Relaxed structures from a DFT study of a free-standing (101) film of 12 cation layers cut from polar orthorhombic (Pca21) HfO2; polar axis c, bare

They can include metastable forms, forms that only their symmetry keeps from distorting, and reference structures, such as a clean host or a free molecule. Many lattices were held, and may come from another functional. Learned potentials proposed many of the starting structures, and made any amorphous part.

A film (24 Hf and 48 O atoms), relaxed in r2SCAN+rVV10:
72
Lattice="5.0147 0 0 0 7.2581 0 0 0 36.9" pbc="T T F"
O 1.911 6.221 6.984
O 4.658 3.384 7.793
Hf 1.275 4.493 7.84
O 2.143 2.291 7.947
Hf 1.286 0.451 8.182
O 0.088 5.995 8.619
Hf 3.641 2.657 9.365
O 2.505 4.547 9.37
O 2.461 0.162 9.744
O 5.005 1.135 9.688
Hf 3.844 5.91 10.159
O 4.764 4.054 10.535
O 2.342 2.503 11.05
Hf 1.367 0.692 11.532
O 2.451 5.625 11.827
O 4.914 6.516 11.769
Hf 1.211 3.955 11.936
O 0.241 2.104 12.469
O 2.674 0.637 13.051
Hf 3.655 5.967 13.497
O 0.081 4.491 13.633
O 2.54 3.653 13.687
Hf 3.855 2.071 13.926
O 4.777 0.18 14.417
O 2.319 5.949 14.999
Hf 1.353 4.04 15.379
O 2.474 1.712 15.633
O 4.941 2.565 15.617
Hf 1.147 0.133 15.878
O 0.19 5.481 16.31
O 2.667 4.008 16.913
Hf 3.629 2.105 17.338
O 0.025 0.604 17.553
O 2.494 7.021 17.584
Hf 3.839 5.452 17.794
O 4.774 3.551 18.27
O 2.303 2.059 18.856
Hf 1.339 0.161 19.286
O 2.479 5.076 19.512
O 4.942 5.927 19.485
Hf 1.139 3.509 19.743
O 0.187 1.611 20.207
O 2.639 0.104 20.829
Hf 3.641 5.466 21.208
O 2.499 3.128 21.444
O 0.053 4.004 21.433
Hf 3.827 1.56 21.692
O 4.792 6.922 22.136
O 2.371 5.377 22.773
Hf 1.342 3.501 23.161
O 2.474 1.215 23.386
O 4.893 2.098 23.365
Hf 1.199 6.866 23.572
O 0.231 4.993 24.123
O 2.596 3.376 24.742
Hf 3.664 1.551 25.144
O 0.188 0.229 25.238
O 2.607 6.564 25.253
Hf 3.776 4.835 25.519
O 4.778 3.063 26.09
O 2.585 1.358 26.904
Hf 1.325 6.768 26.925
O 2.28 4.667 27.139
O 4.637 5.658 27.204
Hf 1.211 2.955 27.678
O 0.223 1.091 27.884
O 2.231 6.709 28.671
Hf 3.562 0.941 28.91
Hf 3.641 5.002 28.909
O 0.164 3.782 29.075
O 2.715 2.79 29.158
O 4.286 6.581 29.916

A film (24 Hf and 48 O atoms), relaxed in r2SCAN+rVV10:
72
Lattice="5.0147 0 0 0 7.2581 0 0 0 35.1" pbc="T T F"
O 4.622 2.848 7.008
O 2.146 2.025 7.215
O 2.402 5.679 7.163
Hf 1.379 0.159 7.489
Hf 1.081 4.015 7.548
O 5.006 5.854 7.577
Hf 3.668 2.169 8.675
O 2.665 0.173 9.026
O 0.262 0.94 8.961
O 2.484 3.89 9.021
Hf 3.664 5.592 9.078
O 5 3.85 9.365
O 2.772 2.04 10.685
O 4.75 6.33 10.658
Hf 1.342 0.319 10.816
O 2.37 5.574 10.858
Hf 1.448 3.666 10.989
O 0.35 1.988 11.5
O 2.413 0.213 12.544
O 0.357 4.502 12.514
Hf 3.741 5.691 12.538
O 2.734 3.671 12.67
Hf 3.746 1.821 12.784
O 4.844 0.052 13.231
O 2.737 5.597 14.324
O 4.78 2.623 14.352
Hf 1.394 3.817 14.387
O 2.415 1.791 14.51
Hf 1.388 7.202 14.63
O 0.334 5.438 15.124
O 0.343 0.735 16.185
Hf 3.73 1.935 16.221
O 2.409 3.733 16.154
O 2.711 7.152 16.347
Hf 3.758 5.326 16.452
O 4.803 3.547 16.962
O 2.698 1.85 17.966
O 4.801 6.096 18.013
Hf 1.403 0.062 18.074
O 2.427 5.269 18.194
Hf 1.375 3.439 18.285
O 0.32 1.669 18.806
O 2.45 7.252 19.819
O 0.347 4.188 19.863
Hf 3.755 5.422 19.871
O 2.736 3.368 20.04
Hf 3.803 1.555 20.202
O 4.86 7.012 20.571
O 2.731 5.412 21.636
Hf 1.432 3.515 21.72
O 4.871 2.256 21.768
O 2.474 1.459 21.952
Hf 1.366 6.966 21.954
O 0.327 5.109 22.396
O 2.576 3.533 23.361
O 0.079 0.215 23.461
Hf 3.784 5.107 23.668
Hf 3.753 1.767 23.771
O 2.521 6.782 23.804
O 4.856 3.377 24.302
O 2.348 1.704 25.324
Hf 1.171 7.01 25.329
O 4.528 5.788 25.51
O 4.838 1.309 25.79
O 2.032 4.918 25.762
Hf 0.973 3.187 26.09
O 2.11 7.067 27.074
Hf 3.501 5.448 27.182
Hf 3.402 1.408 27.269
O 4.364 3.568 27.263
O 1.931 2.654 27.755
O 4.31 6.999 28.092

A film (24 Hf and 48 O atoms), relaxed in r2SCAN+rVV10:
72
Lattice="5.0147 0 0 0 7.2581 0 0 0 34.3" pbc="T T F"
O 4.75 2.893 7.042
O 2.588 5.742 7.02
O 0.164 5.655 7.2
Hf 1.397 0.072 7.459
Hf 1.317 3.991 7.491
O 2.206 1.982 7.574
O 4.609 0.481 8.332
Hf 3.912 2.324 8.795
Hf 3.887 5.778 8.765
O 2.645 4.09 9.122
O 0.158 4.04 9.227
O 2.107 6.919 9.223
O 2.64 1.945 10.588
O 4.577 6.373 10.636
O 0.135 1.86 10.707
Hf 1.405 3.652 10.901
Hf 1.364 0.196 11.06
O 2.064 5.485 11.506
O 4.575 3.978 11.934
Hf 3.892 2.035 12.414
Hf 3.889 5.784 12.549
O 2.634 0.36 12.742
O 0.123 0.25 12.829
O 2.066 3.072 12.796
O 2.635 5.432 14.231
O 4.563 2.597 14.261
O 0.128 5.33 14.336
Hf 1.383 7.15 14.504
Hf 1.376 3.648 14.625
O 2.049 1.702 15.142
O 4.561 0.2 15.547
Hf 3.888 5.508 16.054
Hf 3.888 2.007 16.183
O 2.633 3.833 16.342
O 0.126 3.723 16.442
O 2.058 6.557 16.413
O 2.634 1.657 17.857
O 4.566 6.082 17.885
O 0.126 1.548 17.955
Hf 1.381 3.374 18.115
Hf 1.38 7.131 18.244
O 2.055 5.181 18.75
O 4.557 3.679 19.155
Hf 3.885 1.733 19.673
Hf 3.892 5.49 19.794
O 2.637 0.051 19.961
O 2.057 2.785 20.037
O 0.129 7.207 20.068
O 4.577 2.31 21.502
O 2.634 5.131 21.47
O 0.13 5.022 21.555
Hf 1.385 6.856 21.749
Hf 1.387 3.346 21.884
O 2.071 1.403 22.363
O 4.573 7.155 22.79
Hf 3.875 5.185 23.238
Hf 3.915 1.731 23.398
O 2.647 3.522 23.59
O 0.136 3.437 23.711
O 2.072 6.267 23.662
O 2.669 1.341 25.071
O 4.618 5.722 25.075
O 0.141 1.292 25.176
Hf 1.409 3.058 25.504
Hf 1.382 6.862 25.532
O 2.106 4.901 25.965
O 4.714 3.401 26.722
Hf 3.829 1.39 26.808
Hf 3.907 5.311 26.839
O 2.674 6.985 27.097
O 2.245 2.488 27.256
O 0.083 6.898 27.28
